r2SCAN+rVV10 run on uranium iridium germanide (UIrGe) (space group Pnma, No. 62) finished: shear modulus = 58 GPa, modulus of elasticity in tension = 155 GPa
r2SCAN+rVV10 run on monoclinic FeAsO4 (space group P21/c) finished: shear modulus = 39 GPa, modulus of elasticity in tension = 102 GPa
r2SCAN+rVV10 run on NaSmSe2 (space group R-3m) finished: shear modulus = 28 GPa, modulus of elasticity in tension = 69 GPa
r2SCAN meta-GGA run on hafnium titanium aluminum nitride (HfTi2AlN) (space group Cmcm, No. 63) finished: shear modulus = 115 GPa, modulus of elasticity in tension = 276 GPa
r2SCAN meta-GGA run on Mg3Al9O15N (space group Pm) finished: shear modulus = 114 GPa, modulus of elasticity in tension = 289 GPa
r2SCAN+rVV10 run on ThSbTe (space group P4/nmm, No. 129) finished: shear modulus = 36 GPa, modulus of elasticity in tension = 94 GPa
r2SCAN meta-GGA run on niobium molybdenum oxide (Nb3Mo2O12) (space group Pbcn, No. 60) finished: shear modulus = 28 GPa, modulus of elasticity in tension = 74 GPa
r2SCAN+rVV10 run on silver cadmium gallium telluride (AgCd2GaTe4) (space group I-4, No. 82) finished: shear modulus = 15 GPa, modulus of elasticity in tension = 41 GPa
r2SCAN meta-GGA run on indium ruthenium oxide (InRuO4) (space group P2_1/c, No. 14) finished: shear modulus = 82 GPa, modulus of elasticity in tension = 218 GPa
r2SCAN+rVV10 run on strontium niobium oxide (Sr2Nb5O9) (space group P4/mmm, No. 123) finished: shear modulus = 112 GPa, modulus of elasticity in tension = 284 GPa
r2SCAN meta-GGA run on intermetallic Dy2Ru2Be (space group Immm, No. 71) finished: shear modulus = 38 GPa, modulus of elasticity in tension = 102 GPa
r2SCAN+rVV10 run on Cd4Te2SeS (space group I-42m, No. 121) finished: shear modulus = 14 GPa, modulus of elasticity in tension = 38 GPa
r2SCAN meta-GGA run on magnesium zinc tin oxide (MgZnSn2O6) (space group R3, No. 146) finished: shear modulus = 69 GPa, modulus of elasticity in tension = 181 GPa
r2SCAN+rVV10 run on potassium copper telluride (KCuTe2) (space group P2_1/c, No. 14) finished: shear modulus = 10 GPa, modulus of elasticity in tension = 26 GPa
r2SCAN+rVV10 run on Sc3MgAl (space group Cmcm) finished: shear modulus = 42 GPa, modulus of elasticity in tension = 103 GPa
r2SCAN+rVV10 run on alpha-BiBr finished: shear modulus = 9 GPa, modulus of elasticity in tension = 24 GPa
r2SCAN+rVV10 run on Tl6SeS2 (space group P31m, No. 157) finished: shear modulus = 10 GPa, modulus of elasticity in tension = 26 GPa
r2SCAN meta-GGA run on Ba5Ru2O9(O2) (space group C2/c, No. 15) finished: shear modulus = 42 GPa, modulus of elasticity in tension = 110 GPa
r2SCAN meta-GGA run on intermetallic Ta3Mo4 (space group I4/mmm, No. 139) finished: shear modulus = 97 GPa, modulus of elasticity in tension = 258 GPa
r2SCAN meta-GGA run on tantalum vanadium iodide (TaVI6) (space group R3, No. 146) finished: shear modulus = 6 GPa, modulus of elasticity in tension = 13 GPa
r2SCAN+rVV10 run on Sc5CuIn3 (space group P63/mcm) finished: shear modulus = 45 GPa, modulus of elasticity in tension = 113 GPa
r2SCAN meta-GGA run on Ba3SbBO3 (space group P6_3/mmc, No. 194) finished: shear modulus = 28 GPa, modulus of elasticity in tension = 71 GPa
r2SCAN+rVV10 run on lanthanum ytterbium selenide (LaYbSe3) (space group Cmcm, No. 63) finished: shear modulus = 27 GPa, modulus of elasticity in tension = 71 GPa
r2SCAN meta-GGA run on intermetallic TiFePt2 (space group P4/mmm, No. 123) finished: shear modulus = 113 GPa, modulus of elasticity in tension = 288 GPa
r2SCAN meta-GGA run on Ba2La3Ti3NbO15 (space group P3c1, No. 158) finished: shear modulus = 64 GPa, modulus of elasticity in tension = 167 GPa
r2SCAN meta-GGA run on YMn2GeSi (space group I4mm) finished: shear modulus = 60 GPa, modulus of elasticity in tension = 147 GPa
r2SCAN meta-GGA run on h-DyMnO3 finished: shear modulus = 78 GPa, modulus of elasticity in tension = 203 GPa
r2SCAN+U run on barium magnesium manganese fluoride (Ba2Mg2MnF10) (space group C2/m, No. 12) finished: shear modulus = 27 GPa, modulus of elasticity in tension = 72 GPa
r2SCAN meta-GGA run on Sc7As3 (space group I4/mcm) finished: shear modulus = 45 GPa, modulus of elasticity in tension = 115 GPa
r2SCAN meta-GGA run on Mg4NiRh3 (space group R-3m) finished: shear modulus = 62 GPa, modulus of elasticity in tension = 159 GPa
r2SCAN meta-GGA run on intermetallic Li3DyPd8Sn4 (space group P4/mmm, No. 123) finished: shear modulus = 34 GPa, modulus of elasticity in tension = 93 GPa
r2SCAN+U run on sodium iron tin oxide (NaFeSnO4) (space group Pmc2_1, No. 26) finished: shear modulus = 76 GPa, modulus of elasticity in tension = 193 GPa